formula & symmetry & theory & remark & net magnetization [Bohr magnetons per atom] \\
\hline
Ga5 Ir6 Mn1 & Immm & r²SCAN & the magnetic order is undecided & 0.00 \\
Mn1 S7 Y4 & Cm & r²SCAN & - & 0.00 \\
Ba3 Lu2 O6 & Cmce & r²SCAN & - & 0.00 \\
spinel Y2CdSe4 & - & r²SCAN+rVV10 & - & 0.00 \\
Pt2 Se3 Tl1 & P-3m1 & r²SCAN & - & 0.00 \\
Na2 O4 Rb1 V1 & P21/m & r²SCAN+U & - & 0.00 \\
Cu1 Mg2 O3 & Immm & r²SCAN+U & - & 0.00 \\
As2 In2 Sr1 & P63/mmc & HSE06 & - & 0.00 \\